Calculated properties

We ran DFT-PBEsol on ScHfO2 in P63/mmc and found that its resistivity from phonons at 300 K (in the basal plane) is 39.35 μΩ cm, its resistivity from phonons at 300 K (along c) is 23.82 μΩ cm, its electron-phonon coupling constant λ is 0.666 and its electrons' mean free path at 300 K is 3.489 nm.
We ran DFT (LDA) on β-MgAgSb in P4/nmm (remark: doubtful: it includes the strain energy of another functional's geometry) and found that its formation energy is -0.21 eV per atom.
When Sr2CdPbS4 in P2/m is calculated with DFT-PBEsol, the transverse speed of sound in a polycrystal is 2.313 km/s and the elastic Debye temperature is 264.0 K.
When Ca₂MgBiAs in Cmc2₁ is calculated with B1WC, the calculated band gap is 1.25 eV.
When BaCaF2 in R-3m (+1.6% uniaxial strain along [11-20]) is calculated with DFT-PBEsol, the volume is 25.7 Å³ per atom.
When Bi2O2Se in I4/mmm (+3% biaxial strain in the (100) plane) is calculated with DFT-HSE06, the calculated smallest direct gap is 1.739 eV, the energy relative to the unstrained cell is 14.89 meV/atom and the mean in-plane stress, positive in tension is 4.180 GPa.
When Zr₃VC₄ in Cmmm is calculated with DFT-PBEsol, the bulk modulus is 249 GPa.
When Ba2HgO2Br2 in C2/m is calculated with HISS+SOC, the calculated band gap is 5.56 eV.
We ran DFT (LDA) on TaTiSi₄ in C2/m (cell parameters taken from ZrTiSi₄) and found that its density of states within about 0.2 eV of the Fermi level is 0.431 states/eV per atom.
We ran r²SCAN+SOC on Ti₅Mo in P4/mmm and found that its volume is 16.9 Å³ per atom.
When Ba₂TiTaO₆ in P4/mmm is calculated with DFT-r2SCAN, the phonon-limited resistivity at 300 K is 19.6 μΩ cm.
We ran DFT-PBEsol on Mo₂RhNi in I4/mmm and found that its bulk modulus is 278 GPa.
We ran DFT-PBEsol on ScFeCo₂C in P4/mmm and found that its lattice constant a is 3.759 Å, its lattice constant c is 3.778 Å, its density is 7.176 g/cm³, its mean distance to the nearest neighbour is 2.037 Å and its mean distance from Fe to its 2 nearest neighbours is 1.889 Å.
When Zn₄SSeTe₂ in R3m is calculated with DFT-PBEsol, the volume is 24.3 Å³ per atom.
When RhSn2 in Fm-3m is calculated with DFT (LDA), the formation energy is -0.46 eV per atom.
We ran DFT-r2SCAN on MgSiSb₂ in I4̄2d and found that its highest zone-centre vibration of the computed cell is 337.8 cm⁻¹.